* H elimination from adsorbed SiH₄ to adsorbed SiH₃ on Si-terminated PtSi(011) (lattice axes b < a < c) carrying 6.3 Cl/nm², surface cell area 1.58 nm²: optB88-vdW//rev-vdW-DF2 (remark: not checked against measurements; the surface itself rearranges) energy change of the surface reaction, each species adsorbed on its own -0.08 eV
* SiClN(C(CH₃)(NCH₃))(CH₃)* → SiN(C(CH₃)(NCH₃))(CH₃)* + Cl* on the Co/Si-terminated CoSi₂(110) surface: optB88-vdW//rev-vdW-DF2 (remark: not checked against measurements) energy change of the surface reaction, each species adsorbed on its own -0.10 eV
* a bilayer of GaSe-type Ga2SSe (S-Ga-Ga-Se from the bottom) on GaSe in AbbA BaaB stacking, sites lettered from the bottom, anions in capitals, strained to a common lattice: r2SCAN+rVV10 (remark: not checked against measurements) calculated bandgap 2.0 eV
* hydroxylated rutile SnO2(110), with 4.7 terminal OH and 4.7 bridging OH per nm², ordered monolayer of the aminosilane C8H21NSi (O-H* + R-SiMe2(NMe2) → O-SiMe2R* + HNMe2, R = butyl): r2SCAN+rVV10 on rev-vdW-DF2 geometries (remark: not checked against measurements; sensitive to the slab's thickness; a small difference, which magnifies errors) ΔE_rxn per additional molecule for a coverage change from 2.33 to 3.11 nm⁻² (exothermic if negative) 0.3 eV
* Sn adatom on free-standing monolayer InSe: HSE06 (remark: such values missed their lab check) trap level E_t − E_v (0/−) 2.46 eV, trap depth E_c − E_t (0/−) -0.19 eV, vacuum-referenced (0/-1) charge transition level -3.98 eV
* wurtzite AlN (P6₃mc, No. 186), Hᵢ–Zr_Al center, charge -1, spin 1/2, about Cs symmetry, nucleus: Al with 4 N at 1.81 to 1.90 Å, 3.23 Å from the atom with the most spin, mean of 2 alike: r2SCAN on HSE06 geometries (remark: the isotropic part lacks core polarization) isotropic ²⁷Al HFCC 58.0 MHz, ²⁷Al dipolar hyperfine coupling b (A_∥ = a_iso + 2b) 2.62 MHz
* amorphous La₂Hf₂O₇ with one added Ni atom, net charge -1, Fermi energy at midgap, cell average over ground-state sites: PBEsol on r2SCAN geometries (remark: not checked against measurements; a learned potential made the glass) incorporation energy with respect to bulk Ni 3.07 eV, solution energy relative to a free nickel atom -2.39 eV
* β-phase Si₃N₄(0001) with 6.0 Si-H and 6.0 NH per square nanometre, etch step (*N)2(*NH)SiH + HF(g) + NH3(g) → (*N)2(*NH)SiF + H2(g) + NH3(g) (HF replacing H, with NH3 as the proton's relay), 1.50 nm² surface cell: rev-vdW-DF2//r2SCAN+rVV10 (remark: not checked against measurements) energy change on co-adsorbing the two unreacted molecules (negative means bound) -1.12 eV, reaction energy from separated reactants to separated products -1.49 eV, energy of the adsorbed products relative to the separated reactants -1.83 eV, E(both gaseous products desorbed) − E(both adsorbed) 0.34 eV
* bare (101̄0) surface of wurtzite ZnO, etch step *ZnF + HF(g) → *ZnF-F + H (on 1 O), where F is shared with Zn (HF splitting its H-F bond; once the site has reacted with 1 HF), 1.34 nm² surface cell: HSE06-D3(BJ)//r2SCAN+rVV10 calculated gap between the highest occupied and lowest unoccupied levels of the thin slab before reaction, including surface states 2.53 eV, E_HOMO − E_vac of the slab before reaction -6.99 eV, LUMO level of the slab before the etch step (E_vac = 0) -4.46 eV, calculated thin-slab bandgap (transition state, surface states included) 2.55 eV, calculated band gap of the thin slab with adsorbed products, including surface states 2.54 eV
* gaseous BMe2(CH2SiMe3)⁺, doublet, cation of: dimethyl(trimethylsilylmethyl)borane: ωB97X-D3(BJ) Hirshfeld atomic charge of B 0.24 e, least positive Hirshfeld charge on one methyl ligand 0.04 e, highest signed partial charge on one Me ligand (Hirshfeld partitioning) 0.11 e, Hirshfeld charge on the trimethylsilylmethyl ligand 0.62 e, integrated spin density on the B atom (Hirshfeld partitioning) 0.11, min. Hirshfeld spin on one Me ligand 0.01
* hydroxylated (101) face of α-cristobalite SiO₂ with 4.9 OH nm⁻² present as single silanols, band of the bend of OH bonded to Hf and Si (one mode per cell) at the reacting site after the step O-Hf(OMe)3* + H2O → O-Hf(OH)(OMe)2* + MeOH (earlier: Hf(OMe)4 monomer binds at O-H and loses OMe as MeOH), cell area 1.6 nm²: GGA-PBEsol (remark: such values missed their lab check in r2SCAN+rVV10; the product may have lower forms) ν̃_harm 946 cm^-1
* α-Al₂O₃ (surface orientation (11̄02), no adsorbates), ordered monolayer of the thiol C8H18S (R-SH → RS* + H*, R = octyl, H* on a surface anion), surface density 2.74 molecules per nm², 2 in each cell: r2SCAN+rVV10 on rev-vdW-DF2 geometries (remark: this kind of calculation missed its lab check; such changes were mostly too negative) WF shift vs. uncoated substrate (flat-band vacuum-level step) 0.07 eV
* non-crystalline In-Ga oxide of metal composition In:Ga = 3:1, Ga atom (bonded to 5 O at 1.87 to 2.02 Å), defect-free, melt-quenched sample 6: HSE06 on r2SCAN geometries (remark: such values missed their lab check; a learned potential made the glass) ⁷¹Ga quadrupolar coupling constant C_Q -14.8 MHz
* C-type Sc₂O₃, Vac_O–Mg_Sc center, charge state +1, at the Sc site coordinated by 6 O at 2.08–2.16 Å: r²SCAN (remark: such values missed their lab check) O 1s XPS binding energy shift from the pristine host (initial-state approximation, one atom 3.3 Å away from the defect center) 0.55 eV, O 1s XPS binding energy shift from the pristine host (initial-state approximation, one atom 4.4 Å away from the defect center) 0.29 eV, O 1s XPS binding energy shift from the pristine host (initial-state approximation, one atom 4.5 Å away from the defect center) 0.46 eV, O 1s XPS binding energy shift from the pristine host (initial-state approximation, one atom 4.7 Å away from the defect center) 0.55 eV, O 1s XPS binding energy shift from the pristine host (initial-state approximation, one atom 5.1 Å away from the defect center) 0.52 eV
* ZrSi₂ (Cmcm, No. 63), Ga impurity, chemical potentials bounded by the elemental phases or spontaneous vacancy formation, competing compounds not considered: RPBE on r2SCAN geometries (remark: not checked against measurements) equilibrium interstitial diffusion activation energy Q in the Zr-rich limit, measured from its lowest-energy site 4.65 eV, equilibrium interstitial diffusion activation energy Q in the Si-rich limit, measured from its lowest-energy site 3.82 eV
* non-crystalline In-Zn oxide of metal composition In:Zn = 2:1, In atom (bonded to 5 O; to 4 O without the defect; 3.36 Å from the defect) at an O vacancy with one H 4.4 Å away (charge -1; as H on metal; the missing O was bonded to 2 In and 2 Zn; the metals nearest to the vacant site are In at 1.8 Å, In at 2.0 Å, Zn at 2.2 Å, Zn at 3.2 Å and In at 3.5 Å): r²SCAN (remark: such values missed their lab check, which had only other elements; a learned potential made the glass; the structure isn't a minimum in HSE06; it may ionize in a larger cell; metals trap two of the electrons, and in HSE06 such forms are almost never as stable as charge +1) quadrupole coupling constant C_Q of ¹¹⁵In -245 MHz, quadrupolar asymmetry parameter η_Q 0.39
* rutile (TiO₂), Ir_Ti, charge 0, spin 1/2, about C2h symmetry, nucleus: Ir with 6 O at 1.96 to 2.02 Å, part of the defect and with the most spin: HSE06 (remark: transition-metal guests' couplings missed their lab check; much of the isotropic part may be the PAW potential's error; the PAW potential made test molecules' isotropic parts too large; the orbital term is left out, and may be large; the isotropic part lacks core polarization; in a test radical the isotropic part was over 25% off the all-electron value) ¹⁹³Ir A-tensor principal component of least magnitude -52.3 MHz, principal value of A(¹⁹³Ir) of intermediate magnitude -53.2 MHz, principal ¹⁹³Ir hyperfine coupling constant (largest in magnitude) -117 MHz
* o-Hf₀.₅Zr₀.₅O₂(100) on a-SiO₂, added Cl atom (bonded to 1 Zr at 2.42 Å and 2 Hf at 2.52 to 2.82 Å; 0.6 Å into the orthorhombic Hf0.5Zr0.5O2 from the interface) at an O vacancy with added Cl (charge 0; spin moment 1 μB; 0.6 Å into the orthorhombic Hf0.5Zr0.5O2 from the interface) in a stack: PBEsol ΔSCF on HSE06 geometries (remark: atoms' shifts narrowly missed their lab check; one small model of the interface; the alloy is an ordered stand-in; the mean of any spin-split line) core-level Cl 2p3/2 binding energy (from the valence band maximum of orthorhombic Hf0.5Zr0.5O2, calibrated to one measured line) 197.27 eV
* 4H-SiC(0001) surface with 1 ML OH (one per outermost Si atom), ordered monolayer of the aminosilane C11H19NSi (O-H* + R-SiMe2(NMe2) → O-SiMe2R* + HNMe2, R = benzyl): rev-vdW-DF2 (remark: not checked against measurements; on the hexagonally stacked one of this polytype's two terraces; a small difference, which magnifies errors) ΔE_rxn per additional molecule for a coverage change from 2.04 to 2.44 nm⁻² (exothermic if negative) 0.6 eV, ΔE_rxn per additional molecule for a coverage change from 2.44 to 3.05 nm⁻² (exothermic if negative) -0.9 eV
* single adatom of Al at a step of type A (square microfacet) on Co(0001): RPBE nearest-neighbor Co distance at the step foot 2.46 angstrom, AIM atomic charge at the step's foot 0.96 e, absolute Hirshfeld spin moment at the foot of the step 0.13 Bohr magnetons
* Cl-terminated Si(111) with one Cl per top-layer Si atom, etch step (*Si)2SiCl2 + Cl2(g) → (*Si)SiCl3 + *SiCl (Cl2 breaking the Si-Si back bond; once the site has reacted with 1 Cl2), 1.15 nm² surface cell: r2SCAN+rVV10 (remark: not checked against measurements; an adsorbed atom starts beneath the surface; includes the strain of a crowded layer) E_ads of the reactant prior to reaction (more negative = stronger binding) -0.20 eV
* unsupported 6-cation-layer Hf₀.₅Zr₀.₅O₂ (001) slab cleaved from the monoclinic P21/c phase, Hf and Zr in alternate planes, 2×1 cell, bare, doped with 1 Y for Hf and 1 interstitial H per 53 Å² cell, dopants in the second cation layer at the face with the lower vacuum level before doping: one-shot HSE06 on r2SCAN+rVV10 orbitals and geometries (remark: the same calculation in r2SCAN+rVV10 missed its lab check; includes a move of the H to the surface) ΔE_seg of Y from the middle of the slab (favorable if < 0) -1.068 eV per Y
* Mo (Im-3m), C-H pair (interstitial C and interstitial H), 108-site supercell, 2.05 Å apart, sharing 3 host neighbours, C beside 6 Mo, H beside 4 Mo: PBEsol on rescaled r2SCAN geometries (remark: not checked against measurements; the interaction reaches far, so further shells and periodic images may matter) binding energy E_b (positive values indicate an attractive interaction) -0.285 eV
* the reaction SiH3N(CH3)2* → SiH2N(CH3)2* + H* on Si-terminated tetragonal MoSi2(112) precovered with 5.6 I per nm², 1.24 nm² cell: harmonic transition-state theory on RPBE//rev-vdW-DF2 (remark: the surface itself rearranges; the layer rearranges into a higher form than its reference, and a lower one may exist; the search may have missed a lower arrangement of the layer; any barrier to entering the layer is left out; may be too fast, as any rise to the separated fragments isn't counted) base-10 logarithm of the reaction probability per incident gas molecule at 300 °C, if not blocked by the layer -26.8